The initial uptake of MoO2Cl2 after the inhibitor aniline (100 Pa; a full layer wherever it stays) on bare Mo(110) compared with AlN(0001) terminated on its top Al atoms by NH₂ (three sites in four) and NH₃ (one site in four) (gas-phase precursor at a pressure of 10 Pa) was studied in transition-state theory on optB88-vdW//r2SCAN+rVV10 (no better than guessing on published processes) (remark: r2SCAN+rVV10 missed its lab check on sticking probabilities; first steps on ideal surfaces, not a film's selectivity; the limits are for a further step that takes 1 s or no time; this approach missed its lab check on selectivity; uptake on AlN is rough; uptake on Mo(110) may be too high), where its lower limit of log10 of the uptake rate on Mo(110) over that on AlN (250 °C) equals -7.6, its lower limit of log10 of the uptake rate on Mo(110) over that on AlN (400 °C) equals -5.8, its lower limit of log10 of the uptake rate on Mo(110) over that on AlN (550 °C) equals -4.6, its upper limit of log10 of the uptake rate on Mo(110) over that on AlN (250 °C) equals 4.8, its upper limit of log10 of the uptake rate on Mo(110) over that on AlN (400 °C) equals 3.9 and its upper limit of log10 of the uptake rate on Mo(110) over that on AlN (550 °C) equals 3.4.